Simulation summary

The etch step (*N)2(*NH)Hf(NH2) + HF(g) → (*N)2(*NH)HfF + NH3(g) (HF replacing NH2; Hf in place of the reacting Si atom; the site also has a dative bond to *NH) on β-Si3N4(0001) with 6.0 NH2 and 6.0 NH per nm² (1.50 nm² cell) was studied in HSE06-D3(BJ)//r2SCAN+rVV10, where its calculated E_gap (thin slab, incl. surface states, before reaction) equals 4.13 eV, its vacuum-aligned HOMO level of the starting slab equals -4.86 eV, its vacuum-aligned LUMO level of the starting slab equals -0.73 eV, its calculated band gap Eg of the thin slab after reaction (surface states included, any gas-phase product removed) equals 4.34 eV, its highest occupied energy level of the slab relative to vacuum after the reaction step and removal of any gaseous product equals -5.14 eV and its lowest unoccupied energy level of the slab relative to vacuum after the reaction step and removal of any gaseous product equals -0.80 eV.
Within HSE06-D3(BJ)//r2SCAN+rVV10, the etch step (*Ge)(*Si)SiCl2 + HCl(g) → (*Ge)SiCl3 + *SiH (HCl breaking the Si-Si back bond; once the site has reacted with 1 HCl) on (2×1) Si0.5Ge0.5(100) with one chlorine atom chemisorbed on each atom of the surface dimers (1.22 nm² cell) (remark: includes the strain of a crowded layer; its k-points omit Γ, so the gap may be too wide; one random arrangement of the alloy; other bonds change too) is found to have a calculated E_gap (thin slab, incl. surface states, products adsorbed) of 2.08 eV.
The etch step (*Ge)2(*GeH)Ge• + ClF3(g) → (*Ge)2(*GeH)GeF + ClF2(g) (the dangling bond taking F from ClF3) on H-terminated Ge(100)-(2×1) (one H per dimer atom) (1.28 nm² cell) was studied in r2SCAN+rVV10 (remark: a structure isn't fully relaxed; its k-points omit Γ, so the gap may be too wide), where its calculated band gap Eg of the thin slab after reaction (surface states included, any gas-phase product removed) equals 1.39 eV.
Within HSE06-D3(BJ)//r2SCAN+rVV10, the etch step (*O)2Si(OH)2 + H2O(g) → (*O)Si(OH)3 + *OH (H2O breaking the Si-O back bond; once the site has reacted with 1 H2O) on α-cristobalite SiO2(101) with 4.9 NH2 per 100 Å² (1.63 nm² cell) (remark: the surface is metastable, as it has a lower form) is found to have a calculated E_gap (thin slab, incl. surface states, before reaction) of 6.25 eV, a vacuum-aligned HOMO level of the starting slab of -7.06 eV, a vacuum-aligned LUMO level of the starting slab of -0.82 eV, a calculated band gap of the thin slab at the transition state, including surface states of 6.22 eV and a calculated E_gap (thin slab, incl. surface states, products adsorbed) of 5.71 eV.
Within r2SCAN+rVV10, the etch step (*Si)Ge(OH)3 + H(g) → *Si• + GeH(OH)3(g) (H• breaking the last Ge-Si back bond, from the Ge side) on Si(111), with one H on each top Si atom (1.15 nm² cell) (remark: its k-points omit Γ, so the gap may be too wide) is found to have a calculated E_gap (thin slab, incl. surface states, before reaction) of 1.43 eV and a calculated band gap Eg of the thin slab after reaction (surface states included, any gas-phase product removed) of 1.10 eV.
Within r2SCAN+rVV10, the etch step *NH2 + *NH → *N + NH3(g) (NH3 forming from NH2 and a neighbouring NH; once the site has reacted with 3 HBr) on clean AlN(10-10) surface (0.93 nm² cell) (remark: the initial surface may have a lower form) is found to have a calculated E_gap (thin slab, incl. surface states, before reaction) of 3.07 eV.
Within HSE06-D3(BJ)//r2SCAN+rVV10, the etch step Br2(g) → Br (on 1 Al) + Br (on 1 O), with the surface's O-Al formed (Br2 breaking its Br-Br bond) on clean α-Al2O3(0001) surface (1.37 nm² cell) is found to have a calculated E_gap (thin slab, incl. surface states, before reaction) of 6.16 eV, a vacuum-aligned HOMO level of the starting slab of -7.44 eV, a vacuum-aligned LUMO level of the starting slab of -1.28 eV and a calculated E_gap (thin slab, incl. surface states, products adsorbed) of 3.27 eV.
The etch step (*C)2(*CH)CH + H2O(g) → (*C)2CH(OH) + *CH2 (H2O breaking the C-C dimer bond) on H-terminated diamond(100)-(2×1), one H per dimer atom (1.01 nm² cell) was studied in r2SCAN+rVV10 (remark: its k-points omit Γ, so the gap may be too wide), where its calculated E_gap (thin slab, incl. surface states, before reaction) equals 4.36 eV and its calculated E_gap (thin slab, incl. surface states, products adsorbed) equals 4.18 eV.